Calculated properties

[PET-OMat-S (machine-learned potential)] ordered In0.6Ga0.4P0.6As0.4 [R3m, #160]: E_f = -0.3 eV per atom
[PET-OMAD-S (machine-learned potential)] GeBiInTe4 [P2, #3]: E_f = -0.1 eV per atom
[PET-MAD-S 1.6 (machine-learned potential)] SnGeSi4 [P3m1, #156]: E_f = 0.1 eV per atom
[LDA] Ti4Ta2CN [P-3m1]: E_f = -0.8 eV per atom
[rVV10] ZrMoTe4 [P2/m, #10]: E_f = -0.4 eV per atom
[PBE] Fe6BC [Pmc2_1, #26]: E_f = -0.1 eV per atom
[RPBE] TiMoSi4 [Amm2, #38] (remark: doubtful: it includes the strain energy of another functional's geometry): E_f = -0.3 eV per atom
[r²SCAN] CuZnInSb2 [Pmmm, #47] (remark: doubtful: it includes the strain energy of another functional's geometry): E_f = 0.2 eV per atom
[PW91] Ga3AlIn2N6 [P31m, #157] (remark: doubtful: it includes the strain energy of another functional's geometry): E_f = -0.6 eV per atom
[PBEsol] NbWTe4, 2D slab (remark: doubtful): E_f = -0.2 eV per atom
[BLYP] Y3TlZnP4 [P-43m, #215]: E_f = -1.0 eV per atom
[PBE] Ni6CdAlC2 [P4/mmm]: E_f = -0.1 eV per atom
[r²SCAN] NbWS2Te2 [P3m1, #156] (remark: doubtful: it includes the strain energy of another functional's geometry): E_f = -0.6 eV per atom
[PBE] InScO3 [P6_3/mmc, #194]: E_f = -2.5 eV per atom
[PET-OMAD-S (machine-learned potential)] KSrBr3 [P4/mbm]: E_f = -2.1 eV per atom
[PET-MAD-S 1.6 (machine-learned potential)] PdMoS4 [Imma]: E_f = -0.4 eV per atom
[LDA] Mo2Pt4NiSi5 [Pm] (remark: doubtful: it includes the strain energy of another functional's geometry): E_f = -0.5 eV per atom
[PBEsol] Ca2TiSnO6 [P4/mmm, #123]: E_f = -2.7 eV per atom
[SevenNet-0 (machine-learned potential)] In2S2Te [I4_1md, #109]: E_f = -0.5 eV per atom
[WC] ordered Mg0.2Cd0.4Zn0.4O [R3m, #160] (remark: doubtful: it includes the strain energy of another functional's geometry): E_f = -1.5 eV per atom
[PBEsol] Pb2HfTiO6 [P4mm]: E_f = -2.5 eV per atom
[r²SCAN] ordered Sn0.625Ge0.375O [Imm2, #44] (remark: doubtful: it includes the strain energy of another functional's geometry): E_f = -1.2 eV per atom
[SevenNet-l3i5 (machine-learned potential)] Li3SbTe3S [R3m, #160]: E_f = -0.6 eV per atom
[PBE] AgInSeS [I212121]: E_f = -0.4 eV per atom
[r²SCAN] AlLuTa2O8 [P2] (remark: doubtful: it includes the strain energy of another functional's geometry): E_f = -3.4 eV per atom
[PW91] Mn2Al2PbGe [P4mm, #99] (remark: doubtful: it includes the strain energy of another functional's geometry): E_f = 0.1 eV per atom
[LDA] LuTaO4 [P-4m2] (remark: doubtful: it includes the strain energy of another functional's geometry): E_f = -3.4 eV per atom
[SevenNet-l3i5+D3(BJ) (machine-learned potential)] NaCa2Ta3O10 [P4/mmm, #123]: E_f = -2.9 eV per atom
[PBEsol] Ga2AlP3 [R3] (remark: doubtful: it includes the strain energy of another functional's geometry): E_f = -0.4 eV per atom
[r2SCAN+rVV10] GeBi3SbTe7 [P3m1, #156] (remark: doubtful: it includes the strain energy of another functional's geometry): E_f = -0.2 eV per atom
[PET-OMat-S (machine-learned potential)] Cd2BiAsS6 [P-31m, #162]: E_f = -0.2 eV per atom
[PBE] Ga2MnSi [Fm-3m, #225] (remark: not the ground state): E_f = 0.4 eV per atom